DFT results

[DLPNO-CCSD(T)/CBS//B3LYP-D4 plus ωB97M-V/SMD solvation] aqueous reaction HF + H6O5Si3 (SMILES O[Si]1(O)O[SiH2]O[SiH2]O1) → SiF(OH)2(OSiH2OSiH2OH), 1 M in pure H2O, no dissociation, no explicit solvent waters (remark: checked against only a few measurements; the continuum hydrates HF too weakly): Gibbs energy of reaction at 25 °C = -19.2 kJ/mol
[r²SCAN on r²SCAN+rVV10 geometries] Mo(110) with one threefold-site O atom per two top-layer Mo atoms (2×1 periodicity), surface Mo atom (bonded to O and 10 Mo, and to C of the adsorbate; 1.1 Å below the adsorbate-free surface's top heavy atom) beside intact adsorbed benzaldehyde, surface coverage 0.89 nm⁻²: Bader charge of Mo (ground state) = 0.51 e, Bader charge of Mo (with the core hole, counting its charge) = 0.05 e
[transition-state theory on optB88-vdW//r²SCAN+rVV10 (no better than guessing on published processes)] bare TiN(100) vs. a-SiO2, σ(OH) = 4.1 nm⁻², initial uptake of MoCl5 after the inhibitor 3-hexyne (100 Pa; a full layer wherever it stays), precursor pressure of 10 Pa (remark: r2SCAN+rVV10 missed its lab check on sticking probabilities; first steps on ideal surfaces, not a film's selectivity; one patch of a glass that a learned potential made; the slab has a lower form; this approach missed its lab check on selectivity; uptake on SiO2 may be too low; uptake on TiN(100) is rough): log10 of the uptake rate on TiN(100) over that on SiO2 (250 °C) = 0.0
[ωB97M-V without VV10//ωB97X-D3(BJ)] gaseous SiHMe3, name: trimethylsilane: dipole moment = 0.57 D
[r²SCAN] non-crystalline Ga-Zn oxide of metal composition Ga:Zn = 1:1, O atom (neighbours Ga at 1.86 Å (which has 5 O), Zn at 1.92 Å (4 O), Zn at 1.95 Å (3 O); 5.43 Å from the defect) at an O vacancy holding one H (charge 0; as H on metal; the missing O was bonded to 2 Ga and 2 Zn; nearest metals Zn at 1.9 Å, Zn at 2.0 Å, Ga at 2.4 Å, Ga at 2.4 Å and Zn at 3.1 Å) (remark: a learned potential made the glass; this form is never the stable one in HSE06): net s spin on the atom (in its PAW sphere) = 0.005 electrons, net p spin on the atom (in its PAW sphere) = 0.049 electrons
[r²SCAN-D4/SMD//B3LYP-D4 with no outer waters] aqueous conversion of [Cu(C2H8N2)(H2O)]⁺ (distorted trigonal planar, singlet, ligand bound by 2 amine N) to [Cu(C2H8N2)(H2O)2]⁺ (tetrahedral, singlet, ligand bound by 2 amine N), balanced by liquid water; ligand, in any protonation state: ethylenediamine (remark: not checked against measurements): standard Gibbs energy change at 25 °C = 7.3 kJ/mol
[LDA] Sn-substituted perovskite BaTiO3 (3 Sn on Ti sites per 8 formula units), one quasi-random cell, stress-free, space group Cm, pseudocubic axes a ≤ b ≤ c, single domain at 0 K and fixed strain (remark: the same calculation in r2SCAN+rVV10 missed its lab check; the cell is polar, so this may be a frozen ferroelectric's response): permittivity between fields of ±1 MV/cm (along a) = 38.5, polarization induced by 1 MV/cm (along a, in the stiffer sense) = 2.86 μC/cm², energy density stored at 1 MV/cm (along a, in the stiffer sense) = 1.40 J/cm³, polarization induced by 1 MV/cm (along a, in the softer sense) = 3.78 μC/cm², energy density stored at 1 MV/cm (along a, in the softer sense) = 2.08 J/cm³
[LC-ωPBE-D3(BJ)/SMD//B3LYP-D4] wet-etch step in which HCl in water breaks the Mo-O bond of the MoO3 cluster model MoO2(OH)-OMoO2OH, pathway with the new ligand coordinating to the metal first, 3 additional explicit waters, preformed etchant complex at 1 mol/L (remark: this method missed its lab check; includes the metal's uptake of water; the metal may hold too few waters; forms with a further bridge, which can be much lower, were left out): Gibbs energy of the product complex relative to the separated reactants (25 °C) = 12.5 kJ/mol
[DD-PBE0] N occupying the oxygen site in amorphous 1:4:1 In-Ga-Zn oxide, original O-site coordination: Ga, Zn and In at 1.82, 1.96 and 2.08 Å, respectively (remark: a learned potential made the glass; not checked against measurements, and a related check on crystals missed; one site in one model): reaction energy of filling the O vacancy (negative if favourable) (from ½N2, charge 0 when empty and -1 when filled, Fermi level at the conduction band minimum) = 0.16 eV, reaction energy of filling the O vacancy (negative if favourable) (from ½N2, charge +2 when empty and -1 when filled, Fermi level at the conduction band minimum) = -2.48 eV
[PBEsol] InSb in F-43m: lattice constant a = 6.518 Å; vs experiment: a = 6.47 Å (zincblende)
[r²SCAN] titanium-doped Hf0.5Zr0.5O2 in the polar Pca2_1 phase, Ti on 18.8% of cation sites, fully relaxed (zero stress), one Hf13Zr13Ti6O64 SQS realization, single ferroelectric domain, Voigt axes 1 ∥ long lattice vector and 3 ∥ P counted from fluorite (remark: not checked against measurements): piezoelectric constant d33,f of a clamped film (along c) = -7.23 pm/V
[r²SCAN] lanthanum and tantalum co-doped Hf0.5Zr0.5O2, monoclinic P21/c polymorph, 6.25% and 6.25% of cation sites respectively, cell and ions relaxed to zero stress, single Hf14Zr14La2Ta2O64 SQS cell (remark: not checked against measurements): energy relative to the polar Pca21 phase = -36.9 meV per formula unit
[transition-state theory on r²SCAN+rVV10] bare TiN(100), tetrakis(dimethylamido)hafnium adsorbed on a full inhibitor layer of 3-hexyne (bound by hexyne → C6H9* + ½ H2; 2.8 per nm²), less one molecule per cell,, 1.78 nm² cell, gas at 10 Pa (remark: not checked against measurements; its electronic state is in doubt; with estimated vibrations): log10 of the equilibrium fractional coverage by the intact molecule, ignoring reactions (250 °C) = -6.0
[transition-state theory on CCSD(T)//PBE0-D3(BJ)] gas-phase reaction Te(OiPr)2 → Te(OH)(OiPr) + propene (remark: not checked against measurements): log10 of the high-pressure rate constant in s⁻¹ (200 °C) = -12.5, log10 of the high-pressure rate constant in s⁻¹ (300 °C) = -7.9, log10 of the high-pressure rate constant in s⁻¹ (400 °C) = -4.6
[RPA+rSE@PBEsol//r²SCAN+rVV10] SiH2Cl2 on fluorinated alpha-Al2O3(0001) with 15.3 bridge-bonded F per nm², adsorbed without dissociation, 0.73/nm² (remark: not checked against measurements): adsorption energy (negative if bound) = -0.23 eV
[PBEsol] H-passivated Si(001)-2×1, band of the Si-H stretch of SiH2 bonded to two Si (the higher in wavenumber of 2 such; one mode per cell) at the reacting site before the step H* + H* → H2(g) (with both atoms from the first of two neighbouring top atoms that aren't dimerised (SiH-H and GeH-H); each site atom also has an outer H), slab model with a cell area of 2.4 nm²: mean length of the stretching bonds = 1.502 Å
[RPBE + transition-state theory with r²SCAN vibrations] Ni2Si in Pnma, stoichiometric crystal (remark: the same calculation in r2SCAN missed its lab check on diffusion in compounds; a lower path may exist): Arrhenius activation energy at 300 °C of the net-transport (not tracer) diffusivity of Si (along c) = 2.49 eV, log10 of the net-transport (not tracer) diffusivity of Si in cm²/s at 100 °C (along c) = -35.9, log10 of the net-transport (not tracer) diffusivity of Si in cm²/s at 300 °C (along c) = -24.1, log10 of the net-transport (not tracer) diffusivity of Si in cm²/s at 400 °C (along c) = -20.9
[harmonic transition-state theory on r²SCAN+rVV10//rev-vdW-DF2] the reaction AlBrI* → AlI* + Br* on Al/Sc-terminated Al3Sc(111) (remark: the same calculation in rev-vdW-DF2 missed its lab check on barriers): log10 of the forward rate constant in s⁻¹ (200 °C) = 10.8, log10 of the forward rate constant in s⁻¹ (300 °C) = 11.1, log10 of the forward rate constant in s⁻¹ (400 °C) = 11.3, log10 of the backward rate constant in s⁻¹ (300 °C, per site at unit coverages) = 9.4
[r²SCAN+rVV10] pseudomorphic Ir film on the bare MgO(100) surface (remark: this method missed its lab check on wetting): energy per atom to add monolayer 1 from the unstrained bulk metal (negative if it wets) = 3.38 eV, energy per atom to add monolayer 2 from the unstrained bulk metal = -0.13 eV, energy per atom to add monolayer 3 from the unstrained bulk metal = 0.40 eV, change in surface energy from the first monolayer, against the bulk metal = 6.16 J/m², binding energy per atom of the first monolayer against free atoms (positive if bound) = 4.19 eV
[RPBE] fluorite-type CoSi2 in Fm-3m, oxygen interstitial, in the most stable geometry along its diffusion pathway (remark: not checked against measurements): relaxation volume = 11.2 Å³
[r²SCAN+rVV10] HCl adsorbed on a diamond (111) slab with each outermost C capped by one H, adsorbed without dissociation, 1.14/nm²: shortest nonbonded distance from adsorbate H to surface H = 1.97 Å, largest change in Cl-H bond length on adsorption = 0.007 Å
[r²SCAN] amorphous In-Ga-Zn oxide (In:Ga:Zn = 1:3:6), Zn atom (with a share of the trapped electrons; neighbours O at 1.97, 2.00 and 2.01 Å; nearest metal Zn at 2.60 Å; 3.12 Å from the defect) at an O vacancy holding one H (charge -1; as H on metal; the missing O was bonded to 1 Ga and 3 Zn; nearest metals Ga at 1.7 Å, Zn at 2.0 Å, Zn at 2.7 Å, Zn at 3.1 Å and Zn at 3.2 Å) (remark: a learned potential made the glass; it may ionize in a larger cell; metals trap two of the electrons, and in HSE06 such forms are almost never as stable as charge +1): gain of s electrons in the atom's sphere (relative to the same atom without the defect) = 0.07
[RPBE//rev-vdW-DF2] the reaction SiFI3* → SiI3* + F* on Si-terminated NbSi2(10-12) (remark: not checked against measurements): reaction energy (each species adsorbed separately) = -0.69 eV
[detailed balance with unit sticking on optB88-vdW//rev-vdW-DF2] adsorbed C2H4 on Al-terminated Al3Ti(110) (remark: the same calculation in rev-vdW-DF2 missed its lab check on binding energies): log10 of the desorption rate constant in s⁻¹ (200 °C) = 11.8, log10 of the desorption rate constant in s⁻¹ (300 °C) = 12.6, log10 of the desorption rate constant in s⁻¹ (400 °C) = 13.2